Calculated properties

Ba2TiTaO6 (space group Fm-3m), neutral Ba vacancy, 40-atom cell
functional: HSE
density of states within about 0.4 eV of the Fermi level: 0.168 states/eV per atom

AgPSe (space group Pnma)
functional: LDA
density of states within about 0.4 eV of the Fermi level: 0.152 states/eV per atom

Lu₃In₃Te₂Se₄ (space group P1)
functional: GGA-PBEsol
remark: doubtful: it relaxed to a cell whose proportions differ from the given one's by over 8%
formation energy: -1.08 eV/atom

AgAl₃As₂Te₂ (space group P-4m2)
functional: HSE
volume: 26.6 Å³/atom

KScTl₂I₆ (space group R3), Br_I (site 1 of 2), 1 out of 18
functional: GGA-PBEsol
substitution energy: -0.49 eV

GaSn2Bi (space group I-42d)
functional: r²SCAN
elastic constant C33: 63.00 GPa
elastic constant C44: 26.72 GPa
Poisson's ratio (Hill average): 0.282
longitudinal speed of sound in a polycrystal: 3.331 km/s
transverse speed of sound in a polycrystal: 1.837 km/s
elastic Debye temperature: 188.4 K

MgRuIn2 (space group Cmcm)
functional: SevenNet-0 (machine-learned potential)
shear modulus (Hill average): 18.95 GPa
Young's modulus (Hill average): 52.04 GPa
Poisson's ratio (Hill average): 0.373
longitudinal speed of sound in a polycrystal: 3.571 km/s
transverse speed of sound in a polycrystal: 1.607 km/s
elastic Debye temperature: 198.5 K

ordered PtS₁.₅Se₀.₅ (space group P2₁/m), two-dimensional crystal, 1 ML
functional: r2SCAN+D3(BJ)
ionization energy: 6.34 eV